Task: estimate the a collision-limit estimate on CCSD(T)//PBE0-D3(BJ) result for the gas-phase reaction CHI3 → CHI2 + I (remark: not checked against measurements).
Answer: upper-bound log10 k(p→∞) at 200 °C, with k in s⁻¹ -3.5, upper-bound log10 k(p→∞) at 300 °C, with k in s⁻¹ 0.1 and upper-bound log10 k(p→∞) at 400 °C, with k in s⁻¹ 2.7

Task: estimate the LAK on r2SCAN geometries result for an O atom (bonded to 2 Ga and 1 Zn; 3.29 Å from the defect) at interstitial H (charge -1; as a hydroxyl; nearest metals Ga at 2.4 Å, Ga at 2.5 Å, Zn at 2.5 Å, Ga at 2.8 Å and In at 2.8 Å) in amorphous InGaZnO4 (cooled at 3 K/ps) (remark: such values missed their lab check; a learned potential made the glass; the structure isn't a minimum in HSE06; metals trap two of the electrons, and in HSE06 such forms are almost never as stable as charge +1; includes a lasting rearrangement of the glass).
Answer: C_Q (e²qQ/h) of ¹⁷O 5.63 MHz

Task: estimate the r2SCAN+rVV10 result for the tetragonal P42/nmc phase of Hf₀.₅Zr₀.₅O₂ with Gd (12.5% of cation sites) and Ge (6.25% of cation sites), charge-balanced by vacancies on 3.12% of the O sublattice (stress-free, one quasi-random Hf13Zr13Gd4Ge2O62 cell).
Answer: average QTAIM atomic charge of Gd 2.21 e, average QTAIM atomic charge of Hf 2.73 e, average QTAIM atomic charge of Zr 2.69 e, average QTAIM atomic charge of Ge 2.49 e and average QTAIM atomic charge of O -1.36 e

Task: estimate the RPBE result for the C11b MoSi₂ (112)[11̄0] symmetric tilt GB with Mn on Mo sites (1.22 solute atoms per nm²) (remark: not checked against measurements).
Answer: segregation energy at the most favorable site relative to the corresponding bulk MoSi₂ site, negative if segregating -0.22 eV